Formula, Symmetry, System, Method, Result
Cu₃Li₃Mn₇P₇, Cm, -, r²SCAN, formation energy -0.54 eV/atom
CoGe₂Sc, Immm, -, PBE, magnetic moment 0.00 μB/atom
CdK₂O₂, I4/mmm, -, r2SCAN+rVV10, density 3.58 g/cm³; energy above competing phases 66 meV/atom; cohesive energy 3.04 eV/atom
FeMn₅P₃, Ama2, no spin, PBE, volume 11.0 Å³/atom
Rb2PtAs2, Cmcm, -, HSE06, calculated least direct gap 1.91 eV
AsHg₃IO₄, R3, -, HSE06+D3, volume 17.6 Å³/atom
NaMgN, P4/nmm, -, HSE06, calculated band gap 1.92 eV
CuKSn₃, I4mm, -, PBE, magnetic moment 0.00 μB/atom